DFT results

CaInGe (No. 194)
functional: r2SCAN
E_f: -0.53 eV/atom

ordered In0.5Al0.5Se0.375S0.625 (No. 6)
functional: LDA
remark: doubtful: it includes the strain energy of another functional's geometry
E_f: -0.79 eV/atom

ordered Mn2Ga0.5Al0.5 (No. 65)
functional: SevenNet-l3i5 (machine-learned potential)
remark: doubtful: it relaxed to a cell whose proportions differ from the given one's by over 8%
E_f: -0.17 eV/atom

B4PN3 (No. 44)
functional: LDA
E_f: -0.83 eV/atom

Fe11Co (No. 187)
functional: mBEEF
remark: doubtful: a missing or small moment may come from starting with too little spin, or none
E_f: 0.49 eV/atom

Sr2AgAu5Ga8 (No. 107)
functional: PBEsol
E_f: -0.42 eV/atom

BaCa2MgSn2O8 (No. 147)
functional: optPBE-vdW
E_f: -2.49 eV/atom

Sr4Ni4Sn2Si5Ge (Cm)
functional: LDA
remark: doubtful: it includes the strain energy of another functional's geometry
E_f: -0.56 eV/atom

NaAgAl2Se4 (I-4)
functional: MACE-MPA-0+D3(BJ) (machine-learned potential)
E_f: -0.81 eV/atom

K2NiCl5 (No. 107)
functional: SevenNet-l3i5+D3(BJ) (machine-learned potential)
E_f: -1.27 eV/atom

Mg3Au2Ge4 (No. 12)
functional: r2SCAN
remark: doubtful: it includes the strain energy of another functional's geometry
E_f: -0.16 eV/atom

Mo2CrRuN4 (P3m1)
functional: PBEsol
E_f: -0.34 eV/atom

B3AlNAsP2 (No. 6)
functional: vdW-DF3-opt2
remark: doubtful: it includes the strain energy of another functional's geometry
E_f: -0.35 eV/atom

1T-NbTe2, sheet, 1 layer
functional: HSE06+D3(BJ)
remark: doubtful: it includes the strain energy of another functional's geometry
E_f: -0.26 eV/atom

Ce6Ge3Br4Cl2 (C2/m)
functional: rev-vdW-DF2
E_f: -1.51 eV/atom

SrMgGa (No. 62)
functional: LDA
remark: doubtful: it includes the strain energy of another functional's geometry
E_f: -0.33 eV/atom

K3NbSe2Te2 (No. 42)
functional: PET-OMat-S (machine-learned potential)
E_f: -0.96 eV/atom

Zr5Te6 (No. 164)
functional: LDA
remark: doubtful: it includes the strain energy of another functional's geometry
E_f: -0.96 eV/atom

Hf4Bi3Sb5 (Fmm2)
functional: PBEsol
E_f: -0.29 eV/atom

Pd4NiAl5 (P4/mmm)
functional: SevenNet-0 (machine-learned potential)
E_f: -0.85 eV/atom

Ba3AsPO2Se6 (No. 156)
functional: revTPSS
remark: doubtful: it includes the strain energy of another functional's geometry
E_f: -1.45 eV/atom

Ti2Nb3N5 (C2/m)
functional: PBEsol
E_f: -1.48 eV/atom

NbB3 (No. 15)
functional: HSE06
E_f: -0.55 eV/atom

Mg4Ag2Au4InHg (No. 10)
functional: r2SCAN+SOC
remark: doubtful: it includes the strain energy of another functional's geometry
E_f: -0.39 eV/atom